DFT results

LAK on r2SCAN geometries gives an O vacancy (charge +1; the missing O was bonded to 3 Ga; nearest metals Ga at 1.9 Å, Ga at 2.2 Å, Ga at 3.1 Å, Ga at 3.1 Å and Ga at 3.2 Å) in Ga2O3 (amorphous) (remark: not checked against measurements; a learned potential made the glass; this form is never the stable one in HSE06) a root-mean-square width of the entire electron spin resonance spectrum arising from indium, gallium and hydrogen hyperfine interactions of 49.2 mT, an RMS field spread σB of the whole In, Ga and H EPR hyperfine pattern about its center of gravity (largest single-nucleus contribution excluded) of 31.3 mT and a PR_spin (fraction of cell, ≈180 atoms) of 0.052.

r2SCAN predicts that an O vacancy with one H 3.3 Å away (charge 0; as H on metal; the missing O was bonded to 3 In; the metals nearest to the vacant site are In at 1.6 Å, In at 2.1 Å, In at 2.4 Å, In at 3.1 Å and In at 3.8 Å) in amorphous In2O3 (remark: not checked against measurements; a learned potential made the glass; this form is never the stable one in HSE06) has a root-mean-square width of the entire electron spin resonance spectrum arising from indium, gallium and hydrogen hyperfine interactions of 210.9 mT, an RMS field spread σB of the whole In, Ga and H EPR hyperfine pattern about its center of gravity (largest single-nucleus contribution excluded) of 132.0 mT and a PR_spin (fraction of cell, ≈180 atoms) of 0.063.

r2SCAN predicts that an O vacancy holding one H (charge 0; as H on metal; the missing O was bonded to 2 In and 2 Zn; nearest metals In at 2.0 Å, Zn at 2.1 Å, Zn at 2.3 Å, In at 2.6 Å and Zn at 2.7 Å) in a-InZnO (In:Zn = 1:3) (remark: not checked against measurements; a learned potential made the glass; it may ionize in a larger cell; this form is never the stable one in HSE06) has a root-mean-square width of the entire electron spin resonance spectrum arising from indium, gallium and hydrogen hyperfine interactions of 106.2 mT, an RMS field spread σB of the whole In, Ga and H EPR hyperfine pattern about its center of gravity (largest single-nucleus contribution excluded) of 15.3 mT and a PR_spin (fraction of cell, ≈150 atoms) of 0.091.

LAK on r2SCAN geometries predicts that an O vacancy with one H 2.7 Å away (charge 0; as H on metal; the missing O was bonded to 2 In and 2 Ga; the metals nearest to the vacant site are In at 1.9 Å, Ga at 2.1 Å, In at 2.2 Å, Ga at 2.5 Å and Ga at 3.6 Å) in a-InGaO (In:Ga = 2:1) (remark: not checked against measurements; a learned potential made the glass; this form is never the stable one in HSE06) has a root-mean-square width of the entire electron spin resonance spectrum arising from indium, gallium and hydrogen hyperfine interactions of 304.0 mT, an RMS field spread σB of the whole In, Ga and H EPR hyperfine pattern about its center of gravity (largest single-nucleus contribution excluded) of 26.0 mT and a PR_spin (fraction of cell, ≈180 atoms) of 0.048.

HSE06 on r2SCAN geometries predicts that an O vacancy holding one H (charge 0; as H on metal; the missing O was bonded to 2 In, 1 Ga and 1 Zn; nearest metals In at 2.1 Å, Zn at 2.2 Å, In at 2.3 Å, Ga at 3.2 Å and Ga at 3.4 Å) in non-crystalline InGaZnO4 formed by cooling at 270 kelvin per picosecond (remark: not checked against measurements; a learned potential made the glass; it may ionize in a larger cell; this form is never the stable one in HSE06) has a root-mean-square width of the entire electron spin resonance spectrum arising from indium, gallium and hydrogen hyperfine interactions of 755.6 mT, an RMS field spread σB of the whole In, Ga and H EPR hyperfine pattern about its center of gravity (largest single-nucleus contribution excluded) of 21.3 mT and a PR_spin (fraction of cell, ≈170 atoms) of 0.023.